Simulation summary

Compound, Space group, Functional, Average volume per atom [Å³ per atom]
TlCuBrI, No. 156, WC, 34.8